Computed values

With PBEsol on HSE06 geometries, we obtain for an In vacancy with added 3 H (charge +2; 3.5 Å into the amorphous In2O3 from the interface; nearest its centre are H at 1.0 Å, O at 1.5 Å and H at 1.6 Å) in a stack of HfO2 on In2O3 (both amorphous) (remark: atoms' shifts narrowly missed their lab check; one small model of the interface; includes a wider rearrangement of the stack) a defect-induced ΔEB(In 3d) (initial state, one atom 3.2 Å from the defect center, higher of 2 distinct values there) of 0.27 eV, an initial-state contribution to the defect-induced In 3d binding-energy shift of an atom 3.4 Å from the defect's center of 0.26 eV, an initial-state contribution to the defect-induced O 1s binding-energy shift of an atom 3.5 Å from the defect's center of 2.60 eV, a defect-induced In 3d BE shift without final-state effects (one atom 3.5 Å from the defect center, lower signed value of the 2 site types there) of -0.11 eV, a defect-induced ΔEB(In 3d) (initial state, one atom 3.5 Å from the defect center, higher of 2 distinct values there) of 0.29 eV and an initial-state contribution to the defect-induced In 3d binding-energy shift of an atom 3.6 Å from the defect's center of 0.26 eV.